Relaxed structures from a DFT study of interstitial Na at the perfect basal screw dislocation in GaN (P63mc)

They can include metastable forms and reference structures, such as a clean host or a free molecule. Learned potentials proposed many of the starting structures, and made any amorphous part.

The defect in the dipole's cell (Ga288N288Na, charge +1), relaxed in r2SCAN:
577
Lattice="16.6421 -15.5336 1.5917 16.5744 15.5336 -1.592 0 0 12.7345" pbc="T T T"
N 23.278 7.485 -0.694
Ga 10.364 8.083 -0.623
Ga 23.295 5.594 -0.505
N 12.206 7.452 -0.471
Ga 21.419 8.108 -0.509
N 21.436 10.05 -0.494
Ga 12.208 10.669 -0.487
N 21.434 4.865 -0.361
Ga 12.216 5.502 -0.412
N 17.737 7.456 -0.401
Ga 15.894 8.092 -0.394
N 15.901 10.041 -0.401
Ga 17.738 10.681 -0.395
N 15.897 4.863 -0.303
Ga 17.727 5.508 -0.307
N 17.736 12.63 -0.324
Ga 15.897 13.264 -0.301
N 22.988 2.121 -0.167
N 12.197 2.265 -0.177
N 17.708 2.27 -0.113
Ga 15.874 2.913 -0.133
Ga 21.234 2.809 0.005
N 15.916 -0.32 0.148
Ga 17.743 0.318 0.133
Ga 12.234 0.321 0.187
N 3.864 2.275 0.206
Ga 29.765 2.909 0.18
N 17.76 -2.911 0.333
Ga 15.923 -2.27 0.307
N 21.385 -0.364 0.252
N 25.984 2.261 0.292
N 12.243 -2.912 0.391
Ga 21.436 -2.3 0.441
N 10.424 -0.319 0.38
Ga 23.198 0.304 0.382
Ga 10.411 -2.26 0.532
N 10.406 -5.484 0.65
N 23.287 -2.898 0.649
Ga 7.608 2.906 0.562
N 7.613 4.854 0.613
Ga 26.076 5.497 0.611
Ga 23.305 -4.853 0.666
N 27.011 -5.499 0.942
Ga 6.701 -4.837 0.936
Ga 24.218 8.116 0.893
N 6.69 -2.889 0.963
Ga 24.185 2.889 1.002
N 24.243 4.852 0.984
Ga 9.442 5.491 0.968
N 9.431 7.444 0.955
Ga 27.014 -2.268 1.058
N 20.498 7.462 1.097
Ga 13.132 8.088 1.128
N 13.138 10.036 1.11
Ga 20.502 10.685 1.117
N 28.849 -2.915 1.2
Ga 4.853 -2.266 1.174
N 27.024 -0.318 1.199
N 9.389 2.251 1.248
N 13.141 4.861 1.205
Ga 20.484 5.518 1.217
N 14.974 7.454 1.198
Ga 18.654 8.099 1.185
N 18.665 10.045 1.188
Ga 14.975 10.675 1.192
Ga 6.643 0.355 1.316
N 18.65 4.867 1.292
Ga 14.973 5.504 1.274
N 14.976 12.624 1.274
Ga 18.659 13.268 1.275
N 4.838 -0.318 1.388
N 32.539 -0.32 1.446
Ga 28.843 0.314 1.395
Ga 13.122 2.914 1.406
Ga 1.152 0.327 1.475
N 20.334 2.224 1.549
N 14.954 2.27 1.474
Ga 18.553 2.919 1.496
N 15.014 -13.267 1.713
Ga 18.686 -12.612 1.746
Ga 14.988 0.32 1.723
N 28.81 2.263 1.748
N 13.165 -0.321 1.795
N 18.642 -0.34 1.762
Ga 20.465 0.28 1.809
Ga 4.797 2.928 1.837
N 18.701 -10.663 1.907
Ga 15.029 -10.03 1.912
N 15.002 -2.911 1.913
Ga 18.672 -2.287 1.926
Ga 26.982 2.906 1.899
N 13.192 -10.676 1.971
Ga 20.538 -10.022 1.998
N 15.012 -8.082 1.988
Ga 18.695 -7.443 2.009
N 18.691 -5.494 2.005
Ga 15.009 -4.859 1.994
N 20.513 -2.917 2.038
Ga 13.166 -2.269 1.958
Ga 9.441 0.324 1.963
N 6.59 2.244 2.025
N 20.534 -8.074 2.099
Ga 13.177 -7.443 2.054
N 13.17 -5.497 2.072
Ga 20.532 -4.867 2.085
N 24.279 -0.332 2.07
N 9.469 -8.085 2.218
N 9.461 -2.897 2.165
N 27.008 4.85 2.157
Ga 6.665 5.489 2.195
Ga 24.235 -7.45 2.306
N 24.241 -5.495 2.278
Ga 9.477 -4.84 2.255
Ga 24.241 -2.272 2.255
N 7.637 -5.478 2.508
Ga 26.08 -4.861 2.522
Ga 7.638 -2.248 2.545
N 23.269 7.441 2.487
N 26.07 -2.91 2.611
N 10.385 4.853 2.601
Ga 23.266 5.487 2.59
Ga 10.365 8.082 2.561
N 12.206 7.452 2.713
Ga 21.43 8.098 2.672
N 21.437 10.046 2.69
Ga 12.211 10.667 2.696
N 3.923 -2.9 2.765
Ga 29.78 -2.274 2.815
N 7.683 -0.308 2.758
Ga 26.045 0.308 2.801
N 23.169 2.225 2.807
Ga 10.37 2.911 2.838
N 21.427 4.863 2.794
Ga 12.214 5.502 2.773
N 17.735 7.458 2.784
Ga 15.893 8.093 2.79
N 15.901 10.041 2.783
Ga 17.738 10.681 2.789
N 15.894 4.865 2.882
Ga 17.725 5.512 2.878
N 17.737 12.629 2.859
Ga 15.899 13.264 2.881
N 2.08 -0.317 3.041
N 29.786 -0.323 2.969
Ga 3.904 0.341 3.028
N 12.194 2.265 3.008
Ga 21.385 2.906 3.006
Ga 31.613 0.319 3.052
N 17.665 2.265 3.097
Ga 15.849 2.916 3.065
N 17.765 -13.261 3.315
Ga 15.939 -12.62 3.318
N 15.903 -0.325 3.338
Ga 17.726 0.316 3.326
Ga 29.756 2.911 3.345
N 21.435 -0.34 3.429
Ga 12.232 0.32 3.371
N 3.866 2.275 3.389
N 15.946 -10.671 3.488
Ga 17.781 -10.026 3.505
N 17.754 -2.912 3.526
Ga 15.917 -2.273 3.494
Ga 23.242 0.343 3.511
N 26.006 2.25 3.489
N 21.465 -10.656 3.591
Ga 12.267 -10.032 3.585
N 12.244 -8.083 3.649
N 17.773 -8.078 3.594
Ga 15.935 -7.443 3.581
N 15.929 -5.495 3.588
Ga 17.768 -4.861 3.59
N 12.241 -2.916 3.575
Ga 21.455 -2.29 3.625
N 10.422 -0.32 3.564
Ga 21.466 -7.447 3.706
N 21.468 -5.495 3.691
Ga 12.245 -4.86 3.669
Ga 10.41 -2.261 3.716
Ga 7.607 2.906 3.747
Ga 10.409 -7.442 3.8
N 10.404 -5.495 3.83
N 23.294 -2.904 3.836
N 7.612 4.855 3.798
Ga 26.065 5.502 3.786
N 23.303 -8.091 3.877
Ga 23.307 -4.858 3.851
N 27.014 -5.5 4.126
Ga 6.698 -4.836 4.123
N 6.689 -2.888 4.147
N 9.431 7.444 4.14
Ga 24.206 8.095 4.055
Ga 27.023 -2.276 4.237
Ga 24.234 2.911 4.176
N 24.235 4.858 4.157
Ga 9.441 5.492 4.153
N 20.5 7.458 4.279
Ga 13.132 8.087 4.312
N 13.139 10.036 4.294
Ga 20.503 10.683 4.299
N 28.856 -2.918 4.382
Ga 4.852 -2.266 4.358
N 27.043 -0.326 4.375
N 9.388 2.251 4.433
N 13.14 4.862 4.39
Ga 20.49 5.512 4.383
N 14.974 7.455 4.383
Ga 18.658 8.097 4.367
N 18.665 10.044 4.372
Ga 14.977 10.674 4.376
Ga 6.643 0.354 4.5
N 18.659 4.866 4.471
Ga 14.972 5.506 4.46
N 14.98 12.623 4.458
Ga 18.658 13.268 4.46
N 4.837 -0.318 4.573
N 32.543 -0.32 4.626
Ga 28.859 0.311 4.574
N 20.435 2.26 4.606
Ga 13.113 2.915 4.594
Ga 18.617 2.914 4.641
Ga 1.155 0.327 4.656
N 14.938 2.268 4.666
N 15.01 -13.265 4.89
Ga 18.689 -12.612 4.927
N 18.672 -0.325 4.937
Ga 14.98 0.32 4.91
N 28.833 2.26 4.927
N 13.16 -0.323 4.98
Ga 20.496 0.322 4.964
Ga 4.796 2.928 5.022
N 13.191 -10.675 5.149
N 18.704 -10.662 5.09
Ga 15.026 -10.03 5.092
N 14.999 -2.911 5.1
Ga 13.163 -2.27 5.142
Ga 18.683 -2.277 5.106
Ga 9.44 0.325 5.147
Ga 27.019 2.914 5.053
Ga 20.539 -10.021 5.182
N 15.011 -8.081 5.171
Ga 13.175 -7.443 5.234
Ga 18.697 -7.442 5.193
N 18.695 -5.493 5.189
Ga 15.007 -4.859 5.178
N 20.522 -2.911 5.215
N 24.297 -0.319 5.243
N 6.589 2.244 5.209
N 20.536 -8.073 5.284
N 13.169 -5.497 5.255
Ga 20.536 -4.863 5.266
N 9.46 -2.901 5.348
N 27.013 4.856 5.33
N 9.467 -8.083 5.402
Ga 9.473 -4.848 5.435
Ga 24.25 -2.267 5.432
Ga 6.664 5.491 5.379
Ga 24.236 -7.451 5.491
N 24.243 -5.495 5.464
N 7.634 -5.489 5.687
Ga 26.082 -4.863 5.704
Ga 7.638 -2.249 5.729
Ga 23.269 5.508 5.739
N 23.269 7.452 5.671
Ga 10.364 8.084 5.746
N 26.076 -2.911 5.79
N 10.385 4.853 5.786
N 3.922 -2.901 5.949
N 7.683 -0.308 5.942
N 23.177 2.215 5.908
N 12.206 7.453 5.898
Ga 21.428 8.097 5.853
N 21.436 10.045 5.874
Ga 12.213 10.666 5.881
Ga 29.785 -2.278 5.997
Ga 26.067 0.303 5.965
Ga 10.369 2.911 6.025
N 21.436 4.874 5.975
Ga 12.214 5.503 5.958
N 17.738 7.455 5.967
Ga 15.895 8.092 5.974
N 15.901 10.04 5.968
Ga 17.738 10.681 5.973
N 17.736 12.629 6.044
N 29.798 -0.328 6.148
Ga 21.395 2.922 6.11
N 15.9 4.864 6.064
Ga 17.733 5.507 6.055
Ga 15.897 13.264 6.067
N 2.078 -0.317 6.226
Ga 3.902 0.341 6.213
Ga 31.624 0.318 6.234
N 12.192 2.265 6.196
N 17.692 2.266 6.246
Ga 15.865 2.914 6.234
N 17.77 -13.261 6.495
Ga 15.945 -12.618 6.492
N 15.913 -0.322 6.517
Ga 17.739 0.318 6.498
Ga 29.792 2.915 6.512
N 21.454 -0.335 6.594
Ga 12.23 0.321 6.556
N 3.863 2.275 6.573
N 26.044 2.256 6.647
N 15.948 -10.669 6.668
Ga 17.783 -10.025 6.687
N 17.76 -2.909 6.704
Ga 15.921 -2.271 6.675
N 10.421 -0.32 6.749
Ga 23.262 0.33 6.696
N 21.465 -10.656 6.776
Ga 12.272 -10.026 6.762
N 12.245 -8.078 6.832
N 17.774 -8.076 6.777
Ga 15.936 -7.442 6.763
N 15.931 -5.493 6.771
Ga 17.77 -4.858 6.771
N 12.24 -2.914 6.76
Ga 21.464 -2.289 6.8
Ga 21.467 -7.442 6.89
N 21.471 -5.488 6.875
Ga 12.246 -4.858 6.852
Ga 10.409 -2.261 6.899
Ga 7.606 2.906 6.931
Ga 10.409 -7.436 6.976
N 10.404 -5.49 7.013
Ga 23.312 -4.852 7.035
N 23.304 -2.893 7.017
N 7.612 4.855 6.981
Ga 26.085 5.52 6.957
N 23.303 -8.089 7.062
Ga 24.282 2.941 7.206
Ga 24.211 8.108 7.23
N 27.013 -5.497 7.311
Ga 6.699 -4.84 7.301
N 6.689 -2.89 7.33
N 24.246 4.87 7.313
Ga 9.441 5.493 7.337
N 9.431 7.445 7.323
Ga 27.028 -2.284 7.416
Ga 4.853 -2.266 7.541
N 27.058 -0.331 7.543
N 20.503 7.455 7.465
Ga 13.133 8.087 7.497
N 13.138 10.036 7.48
Ga 20.503 10.685 7.481
N 28.86 -2.919 7.565
N 9.387 2.251 7.618
N 13.144 4.861 7.573
Ga 14.976 5.504 7.641
Ga 20.497 5.512 7.567
N 14.975 7.453 7.566
Ga 18.658 8.095 7.55
N 18.666 10.043 7.556
Ga 14.976 10.674 7.561
N 14.975 12.624 7.644
Ga 18.658 13.269 7.644
Ga 6.642 0.355 7.684
N 20.415 2.221 7.698
N 18.667 4.863 7.655
N 4.836 -0.318 7.756
N 32.538 -0.32 7.815
Ga 1.152 0.327 7.843
Ga 28.878 0.305 7.751
N 14.957 2.27 7.845
Ga 13.124 2.914 7.776
Ga 18.599 2.914 7.805
N 15.033 -13.267 8.067
Ga 18.685 -12.612 8.112
N 18.671 -0.329 8.116
Ga 14.989 0.321 8.091
Ga 20.498 0.282 8.129
N 28.891 2.254 8.09
N 13.166 -0.32 8.162
Ga 4.795 2.928 8.205
Ga 27.112 2.921 8.176
N 13.198 -10.672 8.326
N 18.702 -10.662 8.274
Ga 15.033 -10.027 8.273
N 15.002 -2.908 8.282
Ga 13.166 -2.267 8.325
Ga 18.682 -2.281 8.289
Ga 9.44 0.325 8.331
Ga 20.538 -10.021 8.365
N 15.014 -8.079 8.354
Ga 13.179 -7.438 8.414
Ga 18.698 -7.439 8.376
N 13.171 -5.494 8.437
N 18.698 -5.487 8.372
Ga 15.01 -4.856 8.361
N 20.529 -2.897 8.397
N 24.296 -0.298 8.443
N 6.588 2.244 8.393
N 20.535 -8.072 8.466
Ga 20.539 -4.855 8.45
N 9.46 -2.897 8.531
N 27.026 4.861 8.5
N 9.472 -8.072 8.585
N 24.244 -5.491 8.648
Ga 9.475 -4.841 8.616
Ga 24.247 -2.255 8.621
Ga 6.663 5.49 8.562
Ga 24.236 -7.448 8.675
N 23.271 7.465 8.849
N 7.636 -5.482 8.87
Ga 26.081 -4.856 8.89
Ga 7.638 -2.248 8.911
Ga 23.276 5.54 8.892
Ga 10.364 8.085 8.929
N 26.075 -2.9 8.975
N 10.386 4.853 8.969
Ga 21.425 8.106 9.036
N 3.922 -2.901 9.133
N 7.683 -0.308 9.125
Ga 26.095 0.263 9.134
N 23.197 2.255 9.127
Ga 12.215 5.502 9.14
N 12.205 7.453 9.081
N 17.739 7.455 9.149
N 21.436 10.049 9.058
Ga 12.209 10.668 9.066
Ga 29.779 -2.277 9.187
Ga 10.372 2.911 9.206
Ga 21.305 2.859 9.187
N 21.443 4.842 9.168
N 15.903 4.863 9.247
Ga 17.733 5.507 9.239
Ga 15.895 8.092 9.157
N 15.901 10.04 9.151
Ga 17.738 10.681 9.156
N 17.736 12.629 9.227
N 29.783 -0.325 9.346
Ga 15.897 13.264 9.251
N 2.078 -0.317 9.411
Ga 3.902 0.341 9.396
Ga 31.613 0.318 9.425
N 12.197 2.265 9.376
N 17.717 2.271 9.434
Ga 15.88 2.913 9.42
N 17.766 -13.261 9.682
Ga 15.94 -12.62 9.684
N 15.919 -0.318 9.699
Ga 12.233 0.321 9.738
Ga 17.746 0.321 9.683
Ga 29.77 2.911 9.724
N 21.461 -0.301 9.784
N 26.234 2.209 9.767
N 3.863 2.275 9.757
N 15.945 -10.67 9.854
Ga 12.288 -10.02 9.942
Ga 17.781 -10.026 9.871
Ga 15.936 -7.441 9.947
N 12.243 -2.911 9.942
N 17.761 -2.907 9.888
Ga 15.923 -2.269 9.858
N 10.423 -0.319 9.932
Ga 23.284 0.366 9.928
N 21.464 -10.656 9.959
N 12.251 -8.074 10.015
N 17.773 -8.077 9.959
N 15.931 -5.493 9.955
Ga 12.25 -4.853 10.035
Ga 17.77 -4.857 9.955
Ga 21.464 -2.268 9.989
Ga 24.642 3.073 9.965
Ga 21.467 -7.444 10.072
N 21.471 -5.491 10.055
Ga 10.411 -2.26 10.083
Ga 7.607 2.906 10.113
Ga 26.134 5.566 10.146
N 23.303 -8.09 10.244
Ga 10.42 -7.42 10.154
N 10.408 -5.48 10.194
Ga 23.308 -4.849 10.218
N 23.299 -2.891 10.199
N 7.612 4.855 10.164
Ga 24.217 8.111 10.415
N 27.011 -5.495 10.495
Ga 6.7 -4.836 10.484
N 6.689 -2.888 10.514
N 24.297 4.901 10.462
Ga 9.441 5.492 10.52
N 9.43 7.445 10.506
Ga 27.017 -2.276 10.616
N 20.504 7.458 10.646
Ga 4.853 -2.265 10.724
N 14.975 7.453 10.749
Ga 13.133 8.088 10.68
Ga 18.655 8.097 10.734
N 13.137 10.037 10.663
N 18.666 10.044 10.739
Ga 14.975 10.675 10.744
Ga 20.502 10.688 10.665
N 28.851 -2.917 10.752
N 27.023 -0.325 10.76
N 9.389 2.251 10.8
N 13.144 4.861 10.755
N 18.656 4.869 10.841
Ga 14.976 5.504 10.824
Ga 20.475 5.52 10.769
N 14.974 12.624 10.827
Ga 18.658 13.269 10.827
N 4.837 -0.318 10.939
Ga 6.643 0.355 10.867
N 32.538 -0.32 11
Ga 1.151 0.327 11.027
Ga 28.845 0.31 10.952
N 14.959 2.27 11.023
N 20.473 2.289 10.981
Ga 13.126 2.914 10.957
Ga 18.634 2.916 11.008
Na 22.568 3.581 10.982
N 15.019 -13.266 11.262
Ga 18.685 -12.612 11.297
N 13.168 -0.32 11.345
N 18.676 -0.318 11.298
Ga 14.991 0.321 11.273
Ga 20.505 0.325 11.329
N 28.84 2.26 11.309
Ga 4.796 2.927 11.389
N 13.192 -10.674 11.516
N 18.701 -10.662 11.458
Ga 15.03 -10.03 11.46
Ga 20.537 -10.021 11.549
N 15.012 -8.081 11.538
Ga 15.01 -4.856 11.545
N 15.003 -2.908 11.464
Ga 13.167 -2.267 11.509
Ga 18.686 -2.273 11.471
Ga 9.441 0.325 11.514
Ga 27.038 2.916 11.497
N 20.535 -8.073 11.649
Ga 13.178 -7.439 11.603
Ga 18.696 -7.442 11.56
N 13.171 -5.494 11.622
N 18.695 -5.493 11.554
Ga 20.535 -4.863 11.628
N 20.522 -2.912 11.569
N 24.261 -0.303 11.634
N 6.589 2.244 11.576
N 9.461 -2.898 11.715
N 27.017 4.86 11.701
Ga 6.663 5.49 11.746
N 9.486 -8.047 11.767
N 24.239 -5.493 11.83
Ga 9.477 -4.842 11.803
Ga 24.237 -2.256 11.807
Ga 24.235 -7.449 11.858
N 7.637 -5.482 12.054
Ga 26.076 -4.858 12.075
Ga 7.639 -2.248 12.096
N 26.063 -2.905 12.165
N 10.386 4.853 12.151
N 3.922 -2.899 12.316
N 7.684 -0.308 12.308
Ga 29.778 -2.275 12.37
Ga 26.023 0.322 12.359
Ga 10.373 2.911 12.388
N 29.781 -0.325 12.527
N 2.079 -0.316 12.593
Ga 3.902 0.341 12.579
Ga 31.61 0.318 12.607
N 17.765 -13.261 12.867
Ga 15.938 -12.621 12.871
N 15.944 -10.671 13.04
N 21.465 -10.657 13.142
Ga 12.283 -10.027 13.138
Ga 17.78 -10.027 13.056
N 17.772 -8.078 13.144
Ga 15.935 -7.443 13.131
N 15.93 -5.495 13.138
Ga 17.77 -4.86 13.137
N 12.248 -8.079 13.201
N 21.465 -5.491 13.24
Ga 12.249 -4.855 13.221
Ga 21.465 -7.444 13.256
N 23.302 -8.09 13.428
Ga 10.417 -7.426 13.359
